formula & case & theory & remark & result \\
\hline
aqueous reaction CH3C(O)OOH + H13FSi9 (SMILES F[Si]12[SiH2][SiH]3[SiH2][SiH]([SiH2][SiH]1[SiH2]3)[SiH2]2) → CH3COOH + H13FOSi9 (SMILES F[Si]12O[SiH]3[SiH2][SiH]([SiH2][SiH]([SiH2]3)[SiH2]1)[SiH2]2) & undissociated species, c = 1 mol/L, pure H2O as implicit solvent only & PBE0-D3(BJ)/SMD//B3LYP-D4 & checked against only a few measurements & Gibbs energy of reaction at 25 °C -482.2 kJ/mol \\
aqueous reaction with reactants H2O2 and SiH(OH)(SiH3)2 and products H2O and Si(OH)2(SiH3)2 & undissociated species, c = 1 mol/L, pure H2O as implicit solvent only & ωB97M-V/SMD//B3LYP-D4 & checked against only a few measurements & Gibbs energy of reaction at 25 °C -431.0 kJ/mol; electronic energy of reaction -449.5 kJ/mol \\
aqueous reaction with reactants HF and Si(GeH3)2(OSiH3)2 and products SiF(GeH3)(OSiH3)2 and GeH4 & undissociated species, c = 1 mol/L, pure H2O as implicit solvent only & ωB97M-V/SMD//B3LYP-D4 & checked against only a few measurements; the continuum hydrates HF too weakly & Gibbs energy of reaction at 25 °C -145.7 kJ/mol; electronic energy of reaction -137.6 kJ/mol \\
aqueous reaction with reactants HOCl and GeH2(SiH3)2 and products HCl and GeH2(SiH3)(OSiH3) & undissociated species, c = 1 mol/L, pure H2O as implicit solvent only & r2SCAN-D4/SMD//B3LYP-D4 & checked against only a few measurements & Gibbs energy of reaction at 25 °C -326.1 kJ/mol \\
aqueous reaction with reactants CH3C(O)OOH and Si(GeH3)2(OSiH3)2 and products CH3COOH and Si(GeH3)(OGeH3)(OSiH3)2 & undissociated species, c = 1 mol/L, pure H2O as implicit solvent only & DLPNO-CCSD(T)/CBS//B3LYP-D4 plus ωB97M-V/SMD solvation & checked against only a few measurements & Gibbs energy of reaction at 25 °C -478.7 kJ/mol \\
aqueous reaction H13FSi9 (SMILES F[Si]12[SiH2][SiH]3[SiH2][SiH]([SiH2][SiH]1[SiH2]3)[SiH2]2) + H2O2 → H13FOSi9 (SMILES F[Si]12O[SiH2][SiH]3[SiH2][SiH]([SiH2][SiH]1[SiH2]3)[SiH2]2) + H2O & undissociated species, c = 1 mol/L, pure H2O as implicit solvent only & LC-ωPBE-D3(BJ)/SMD//B3LYP-D4 & checked against only a few measurements & Gibbs energy of reaction at 25 °C -498.6 kJ/mol \\
aqueous reaction with reactants H2O and SiH(OH)(GeH3)2 and products SiH(OH)2(GeH3) and GeH4 & undissociated species, c = 1 mol/L, pure H2O as implicit solvent only & PBE0-D3(BJ)/SMD//B3LYP-D4 & checked against only a few measurements & Gibbs energy of reaction at 25 °C -78.6 kJ/mol \\
aqueous reaction with reactants HOCl and SiH(SiH3)3 and products HCl and SiH(SiH3)2(OSiH3) & undissociated species, c = 1 mol/L, pure H2O as implicit solvent only & ωB97M-V/C-PCM//B3LYP-D4 & checked against only a few measurements & Gibbs energy of reaction at 25 °C -398.0 kJ/mol \\
HCl(aq) + Y(OH)2(OSi(OH)3)(H2O)(aq) → Si(OH)4(aq) + YCl(OH)2(H2O)(aq) & undissociated species, c = 1 mol/L, pure H2O as implicit solvent only & DLPNO-CCSD(T)/CBS//B3LYP-D4 plus ωB97M-V/SMD solvation & checked against only a few measurements & Gibbs energy of reaction at 25 °C -60.0 kJ/mol \\
the aqueous reaction HF + H14OSi9 (SMILES O[Si]12[SiH2][SiH]3[SiH2][SiH]([SiH2][SiH]1[SiH2]3)[SiH2]2) → H15FOSi9 (SMILES O[Si]1(F)[SiH2][SiH]2[SiH2][SiH2][SiH2][SiH]([SiH2]2)[SiH2]1) & undissociated molecules at 1 mol/L in pure water, no explicit solvent & r2SCAN-D4/SMD//B3LYP-D4 & checked against only a few measurements; the continuum hydrates HF too weakly & Gibbs energy of reaction at 25 °C -102.9 kJ/mol \\
aqueous reaction with reactants H2O and SiH(SiH3)(OSiH3)2 and products SiH(OH)(OSiH3)2 and SiH4 & undissociated species, c = 1 mol/L, pure H2O as implicit solvent only & LC-ωPBE-D3(BJ)/SMD//B3LYP-D4 & checked against only a few measurements & Gibbs energy of reaction at 25 °C -117.4 kJ/mol \\
the aqueous reaction HF + Ti(OH)3(OSi(OH)3) → SiF(OH)3 + Ti(OH)4 & undissociated molecules at 1 mol/L in pure water, no explicit solvent & r2SCAN-D4/SMD//B3LYP-D4 & checked against only a few measurements; the continuum hydrates HF too weakly & Gibbs energy of reaction at 25 °C -32.6 kJ/mol \\